DFT results

r2SCAN+rVV10 run on ScTe (P-6m2) finished: total magnetic moment per atom = 0.43 Bohr magnetons per atom
DFT-r2SCAN run on BiFeSe (Pbca) finished: total magnetic moment per atom = 0.00 Bohr magnetons per atom
DFT-r2SCAN run on FeSc3Si3 (C2/m) finished: total magnetic moment per atom = 0.00 Bohr magnetons per atom
DFT-r2SCAN run on IrNb3O12Rb2 (R-3m) finished: total magnetic moment per atom = 0.11 Bohr magnetons per atom